Crystal	System	Method	Remark	Average domain wall migration barrier per unit area for a one-step advance of a flat wall [mJ/m²]
180° DW on (100) in tetragonal Pb₀.₆₆₇Sr₀.₃₃₃TiO₃	a random 180-site arrangement, no configurational averaging	LDA on r²SCAN+rVV10 geometries	not checked against measurements; its three steps pass no Sr; may not be converged with the cell's length	31
w-Al₀.₅₈₃In₀.₄₁₇N with a 180° domain wall on (10-10)	IDB* boundary (zigzag), random-alloy model with 216 sites, one configuration only	HSE06 on r²SCAN+rVV10 geometries	not checked against measurements; the path didn't fully converge	523